Simulation summary

crystal & system & method & remark & result \\
\hline
Ta(110) (clean surface) & ordered monolayer of the phosphonic acid C8H19O3P (R-PO(OH)2 → RPO3H* + ½ H2, R = octyl), 3.72 molecules per nm², 2 per cell & r²SCAN+rVV10 on rev-vdW-DF2 geometries & this kind of calculation missed its lab check; such changes were mostly too negative & change in work function on coating -2.69 eV \\
antimony in place of an nickel atom in amorphous Zr$_{61}$Ni$_{39}$ & mean over sites & r2SCAN & not checked against measurements; a learned potential made the glass; only 2 sites gave a value & substitution energy (against bulk Sb and bulk Ni) -0.60 eV \\
amorphous SiO2 on amorphous InGaZnO4 (model 2) & O vacancy with added 2 F (charge 0; 2.0 Å into the amorphous InGaZnO4 from the interface; nearest its centre are F at 1.0 Å, F at 1.6 Å and In at 1.9 Å) in a stack & PBEsol on HSE06 geometries & atoms' shifts narrowly missed their lab check; one small model of the interface & initial-state Zn 2p binding-energy shift caused by the defect (one atom 4.6 Å from the defect's centre) 0.07 eV \\
gas-phase reaction Ti(N(CH3)2)4 → TiH(N(CH3)2)3 + CH3NCH2 & - & CCSD(T)//PBE0-D3(BJ) & not checked against measurements & reaction enthalpy at 298 K 191.4 kJ/mol \\